Computed values

[rev-vdW-DF2] reaction MoCp2Cl2* → Mo(cyclo[CCHCHCHCH])CpCl2* + H* on Mo(110) precovered with 24.0 B per nm², A = 1.75 nm² (remark: this method missed its lab check on clean surfaces' barriers; the barrier may be too high, as the path starts above the reactants' lowest state; the search may have missed a lower arrangement of the layer; it binds differently on the clean surface; further bonds break past the saddle): transition-state destabilisation relative to the clean surface, both energies referenced to the gas (positive = less stable) = 1.90 eV
[RPBE//rev-vdW-DF2] SiH3Cl* → SiH3* + Cl* on Ni/Si-terminated NiSi(111) with 1.9 (Cp) per nm² already adsorbed, A = 1.54 nm² (remark: the clean surface was searched harder than the layer; it binds differently on the clean surface; the clean surface's cell may differ in width): transition-state destabilisation relative to the clean surface, both energies referenced to the gas (positive = less stable) = -0.32 eV
[r²SCAN+rVV10//rev-vdW-DF2] the reaction Si2H6* → 2 SiH3* on Co/Si-terminated CoSi(100) precovered with 13.7 Si per nm², 1.17 nm² cell (remark: the same calculation in rev-vdW-DF2 missed its lab check on clean surfaces' barriers; the slab's lower magnetic state isn't used; it binds differently on the clean surface): transition-state destabilisation relative to the clean surface, both energies referenced to the gas (positive = less stable) = 2.63 eV
[rev-vdW-DF2] the reaction CoCp(CO)2* → Co(CO)2* + (Cp)* on Si-terminated CoSi2(111) precovered with 3.4 (Cp) per nm², 1.49 nm² cell (remark: this method missed its lab check on clean surfaces' barriers; the barrier may be far too high, as the path may not begin at the reactant's lowest pose; the layer rearranges into a higher form than its reference, and a lower one may exist; the search may have missed a lower arrangement of the layer; DFT didn't follow the whole path; it binds differently on the clean surface; the clean surface's value is doubtful): transition-state destabilisation relative to the clean surface, both energies referenced to the gas (positive = less stable) = 1.95 eV
[rev-vdW-DF2] H2O* + F* → HF* + OH* on Ru(0001) (11.8 F/nm² precoverage), A = 1.02 nm² (remark: this method missed its lab check on clean surfaces' barriers; it binds differently on the clean surface): transition-state destabilisation relative to the clean surface, both energies referenced to the gas (positive = less stable) = 0.78 eV
[r²SCAN+rVV10//rev-vdW-DF2] CCHCH2CCCHCHC(ads) → CCH2CHC(ads) + CCHCHC(ads) on O-covered Rh(211), initial O coverage 5.6 atoms nm⁻², A = 1.07 nm² (remark: the same calculation in rev-vdW-DF2 missed its lab check on clean surfaces' barriers; the barrier may be too high, as the path starts above the reactants' lowest state; the saddle has no imaginary mode on a rigid slab; the surface itself rearranges; the layer rearranges into a higher form than its reference, and a lower one may exist; the search may have missed a lower arrangement of the layer; the slab's lower magnetic state isn't used): transition-state destabilisation relative to the clean surface, both energies referenced to the gas (positive = less stable) = 1.55 eV
[optB88-vdW//rev-vdW-DF2] SiHCl3* → SiCl3* + H* elementary reaction on Si-terminated PtSi ((011) facet, axes b < a < c) with an Cl precoverage of 6.3 per nm², A = 1.58 nm² (remark: the same calculation in rev-vdW-DF2 missed its lab check on clean surfaces' barriers; the surface itself rearranges; the clean surface was searched harder than the layer): transition-state destabilisation relative to the clean surface, both energies referenced to the gas (positive = less stable) = 1.11 eV
[rev-vdW-DF2] Al(C2H5)3* → Al(C2H5)2* + C2H5* on Al-terminated Al3Ta(110) with 17.2 preadsorbed Al atoms/nm², A = 1.4 nm² (remark: this method missed its lab check on clean surfaces' barriers; the surface itself rearranges; the clean surface's value is doubtful): transition-state destabilisation relative to the clean surface, both energies referenced to the gas (positive = less stable) = 0.60 eV